Simulation summary

Q: What does HSE06+D3(BJ) give for Cd substituting for Bi (site 2 of 3) in nevskite (BiSe) [P-3m1] (1 in 18) (remark: doubtful)?
A: The total magnetic moment per cell is 0.000 μB and the highest spin moment of any atom is 0.000 μB.

Task: estimate the rVV10 result for a Mo dopant on a S site (Mo_S) in β-gallium(II) sulfide (1 out of 16).
Answer: total magnetic moment per cell 4 μB and highest spin moment of any atom 2.863 μB

Q: What does r2SCAN+D3(BJ) give for a neutral P vacancy defect (v_P) (site 2 of 2) in P3 Rb2 [Fmmm] (cell size N_atoms = 30)?
A: The total magnetic moment per cell is 1 μB and the highest spin moment of any atom is 0.199 μB.

Q: What does PBEsol+SOC give for a Gd dopant on a Bi site (Gd_Bi) (6-fold site) in β-bismuth niobate (1 out of 4)?
A: The total magnetic moment per cell is 6.954 μB, the highest spin moment of any atom is 6.736 μB and the maximum absolute m_orb over all atomic sites is 0.016 μB.

Q: What does AM05 give for a neutral Hf vacancy defect (v_Hf) in Hf2 Ir1 O8 W1 [Cmmm] (cell size N_atoms = 24)?
A: The total magnetic moment per cell is 1.954 μB and the highest spin moment of any atom is 0.922 μB.

Q: What does r²SCAN give for a neutral Po vacancy defect (v_Po) (site 2 of 2) in Cs3 Po1 Se1 [P-6] (cell size N_atoms = 30) (remark: doubtful: the moment doesn't fit the electron count, so bands are partly filled on this k-mesh)?
A: The total magnetic moment per cell is 1 μB and the highest spin moment of any atom is 0.016 μB.

Q: What does LDA give for an In dopant on a Ge site (In_Ge) in ordered Mg1.5Zn0.5GeO4 [R-3m] (1 out of 4)?
A: The total magnetic moment per cell is 1 μB and the highest spin moment of any atom is 0.185 μB.

Q: What does PBEsol give for a neutral Si vacancy defect (v_Si) in O7 Si2 Ti1 Y1 [C2] (cell size N_atoms = 33)?
A: The total magnetic moment per cell is 1 μB and the highest spin moment of any atom is 0.325 μB.

Task: estimate the PBEsol result for a N dopant on an O site (N_O) in calcium titanium oxide (CaTiO3) [R-3] (1 out of 24).
Answer: total magnetic moment per cell 1 μB and highest spin moment of any atom 0.590 μB

Q: What does LDA+U give for a Mn dopant on a W site (Mn_W) in scheelite calcium tungsten oxide (dopant: Mn, 25%)?
A: The total magnetic moment per cell is 0.998 μB and the highest spin moment of any atom is 0.924 μB.

Task: estimate the PBEsol result for a neutral Mg vacancy (site 1 of 2) in Mg2Cd3ZnSe6 [Cm] (36-atom cell) (remark: doubtful).
Answer: total magnetic moment per cell 0.496 μB and highest spin moment of any atom 0.069 μB

Q: What does SOGGA give for Ru substituting for Sc in wolframite-type ScNbO4 [P2/c] (1 in 4)?
A: The total magnetic moment per cell is 0.999 μB and the highest spin moment of any atom is 0.772 μB.

Q: What does LDA give for a neutral Sn vacancy defect (v_Sn) (site 3 of 6) in Ge1 Si5 Sn6 [P3m1] (cell size N_atoms = 36) (remark: doubtful)?
A: The total magnetic moment per cell is 0.247 μB and the highest spin moment of any atom is 0.029 μB.

Task: estimate the r²SCAN result for a Hf dopant on a La site (Hf_La) in Fe1 La2 Li1 O6 [R-3] (1 out of 8) (remark: not the ground state).
Answer: total magnetic moment per cell 11 μB and highest spin moment of any atom 2.398 μB

Q: What does r²SCAN give for a Ru dopant on a Mn site (Ru_Mn) in Mn3 Pt1 [Pm-3m] (dopant: Ru, 4.17%) (remark: doubtful: the cells may be in different spin or electronic states, so their differences needn't come from the stated change)?
A: The total magnetic moment per cell is 77.94 μB.

Task: estimate the PBEsol result for a vanadium dopant on a Cu site in stannite Cu2HgSnTe4 (1 out of 8) (remark: doubtful: the moment doesn't fit the electron count, so bands are partly filled on this k-mesh).
Answer: total magnetic moment per cell 2.639 μB and highest spin moment of any atom 2.195 μB

Q: What does PBEsol+D3 give for a Cd dopant on a Ga site (Cd_Ga) (site 3 of 7) in ordered Ga0.875Al0.125Te0.25Se0.75 [P3m1] (1 out of 28) (remark: doubtful)?
A: The total magnetic moment per cell is 0.174 μB and the highest spin moment of any atom is 0.011 μB.

Q: What does r²SCAN give for a N dopant on an O site (N_O) (site 1 of 2) in Ca2 O3 V1 [Immm] (1 out of 24)?
A: The total magnetic moment per cell is 1 μB and the highest spin moment of any atom is 2.342 μB.

Q: What does PBEsol give for Sc substituting for Zr in K2Li2ZrTe4 [C222] (1 in 4) (remark: doubtful)?
A: The total magnetic moment per cell is 0.221 μB and the highest spin moment of any atom is 0.025 μB.

Q: What does optB88-vdW give for a Pb dopant on an Y site (Pb_Y) in Ca1 O4 Y2 [Fd-3m] (1 out of 16)?
A: The total magnetic moment per cell is 1 μB and the highest spin moment of any atom is 0.218 μB.

Task: estimate the LDA result for a Fe dopant on a Se site (Fe_Se) (site 2 of 2) in β-selenium(IV) oxide [Pmc21] (1 out of 8).
Answer: total magnetic moment per cell 4 μB and highest spin moment of any atom 2.884 μB

Task: estimate the BEEF-vdW result for a Na dopant on a Ca site (Na_Ca) in Ca1 F6 Mn1 [Fm-3m] (1 out of 4).
Answer: total magnetic moment per cell 11 μB and highest spin moment of any atom 2.720 μB

Task: estimate the AM05 result for an Ag dopant on a Zn site (Ag_Zn) in Ga1 Li1 O4 Zn2 [I-42m] (1 out of 8).
Answer: total magnetic moment per cell 0.999 μB and highest spin moment of any atom 0.306 μB

Q: What does rSCAN give for a Bi dopant on a Ti site (Bi_Ti) (site 1 of 2) in La2 O9 Si1 Ti2 [C2/m] (1 out of 4) (remark: doubtful)?
A: The total magnetic moment per cell is 0.500 μB and the highest spin moment of any atom is 0.097 μB.

Q: What does r²SCAN give for a neutral Pd-on-Co antisite (next to 11 Co and 1 Pd) in Co8Pd [I4/mmm] (27-atom cell) (remark: doubtful)?
A: The total magnetic moment per cell is 44.19 μB.

Q: What does HSE12 give for a N dopant on an O site (N_O) (site 1 of 3) in high-pressure delta-vanadium(V) oxide (dopant: N, 10%)?
A: The total magnetic moment per cell is 1 μB and the highest spin moment of any atom is 0.787 μB.

Q: What does HSE06 give for a Se dopant on a Br site (Se_Br) in Br2 I4 Sn3 [P-3m1] (dopant: Se, 12.5%) (remark: doubtful)?
A: The total magnetic moment per cell is 0.996 μB.

Task: estimate the r²SCAN result for a N dopant on an O site (N_O) (site 5 of 7) in Ba1 H2 O14 P4 Si1 [P-1] (dopant: N, 7.14%).
Answer: total magnetic moment per cell 1 μB

Q: What does DD-RSH-CAM give for a P dopant on an O site (P_O) (site 3 of 4) in Ba4 O10 Zr3 [I4/mmm] (1 out of 20) (remark: doubtful)?
A: The total magnetic moment per cell is 1 μB and the highest spin moment of any atom is 0.637 μB.

Q: What does r2SCAN+D4 give for a neutral Rb vacancy in CsRbAuP [P21/m] (32-atom cell) (remark: doubtful: the moment doesn't fit the electron count, so bands are partly filled on this k-mesh)?
A: The total magnetic moment per cell is 0.870 μB and the highest spin moment of any atom is 0.084 μB.

Q: What does DD-RSH-CAM give for a neutral Cd vacancy defect (v_Cd) (site 1 of 6) in ordered Cd0.75Zn0.25S [P3m1] (cell size N_atoms = 48) (remark: doubtful)?
A: The total magnetic moment per cell is 0.000 μB and the highest spin moment of any atom is 0.104 μB.

Q: What does WC give for S substituting for O (site 2 of 5) in Y2VO5 [C2/c] (1 in 20)?
A: The total magnetic moment per cell is 4 μB and the highest spin moment of any atom is 0.951 μB.